Ta2W (space group No. 164) was studied in r²SCAN, where its absorptive part ε_2 of the interband dielectric function averaged from 800 to 2500 nm equals 30.